Computed values

We ran hybrid DFT (HSE06) on the (1 0 0) MgPt2Al surface in I4/mmm (4.1 Å film) (remark: doubtful) and found that its work function is 4.2 eV.
We ran DFT-PBEsol on a thin (110)-oriented layer of RuPtNi2Al2 (about 8 Å thick, with Ag for the outermost Al) and found that its mean distance to the nearest neighbour is 2.451 Å, its height between the outermost atoms is 6.732 Å and its distance from a replaced site to the nearest atom of the rest of the film is 2.499 Å.
When Ta substituting for Ti in CaTi2O4 in Cmcm (1 in 12) is calculated with DFT-PBEsol, the substitution energy is 2.1 eV.
When a neutral Se interstitial in Mg2Cd4S3Se3 in P3m1 (36-atom cell) is calculated with r2SCANh, the calculated widest gap near the Fermi level is 1.350 eV and the calculated gap between filled and empty levels is 1.350 eV.